crystal; system; method; remark; result
C₂H₆(ads) → C₂H₅(ads) + H(ads) on tetragonal MoSi₂(110) (Mo/Si termination); -; harmonic transition-state theory on r²SCAN+rVV10//rev-vdW-DF2; the same calculation in rev-vdW-DF2 missed its lab check on barriers; "log10 of the forward rate constant in s⁻¹ at 200 °C 2.5; log10 of the forward rate constant in s⁻¹ at 300 °C 4.2; log10 of the forward rate constant in s⁻¹ at 400 °C 5.4; log10 of the site-normalized backward rate constant in s⁻¹ at unit coverages, 300 °C 8.8; log10 of the probability of reaction per surface impingement from the gas at 300 °C -7.1"
elementary step CH₃CH₂I(ads) → C₂H₅(ads) + I(ads) on Mo(110) at a toluene precoverage of 1.1 nm⁻²; 1.75 nm² of surface per periodic cell; harmonic transition-state theory on RPBE//rev-vdW-DF2; further bonds break past the saddle; "log10 of the forward rate constant in s⁻¹ at 200 °C 11.3; log10 of the forward rate constant in s⁻¹ at 300 °C 11.5; log10 of the forward rate constant in s⁻¹ at 400 °C 11.7; log10 of the site-normalized backward rate constant in s⁻¹ at unit coverages, 300 °C -2.7"
reaction Rh(C2H4)2(Cp)* → Rh(C2H4)2* + (Cp)* on Rh(211) precovered with 7.9 NH per nm²; 1.78 nm² of surface per periodic cell; harmonic transition-state theory on r²SCAN+rVV10//rev-vdW-DF2; "the same calculation in rev-vdW-DF2 missed its lab check on clean surfaces' barriers; the slab's lower magnetic state isn't used; may be too fast, as any rise to the separated fragments isn't counted"; "log10 of the forward rate constant in s⁻¹ at 200 °C 5.0; log10 of the forward rate constant in s⁻¹ at 300 °C 6.0; log10 of the forward rate constant in s⁻¹ at 400 °C 6.7"
reaction Ru(C6H6)(chd)* → Ru(C6H6)* + chd* on Al-terminated RuAl(100) precovered with 1.9 CH3CH(CH2)CH3 per nm²; 1.61 nm² cell, chd: 1,3-cyclohexadiene; harmonic transition-state theory on r²SCAN+rVV10//rev-vdW-DF2; "the same calculation in rev-vdW-DF2 missed its lab check on clean surfaces' barriers; no saddle, and the path may rise further; may be too fast, as any rise to the separated fragments isn't counted"; "log10 of the forward rate constant in s⁻¹ at 200 °C -20.2; log10 of the forward rate constant in s⁻¹ at 300 °C -14.5; log10 of the forward rate constant in s⁻¹ at 400 °C -10.4; log10 of the unblocked reaction probability per gas-surface encounter at 300 °C (no blocking by the layer) -26.8"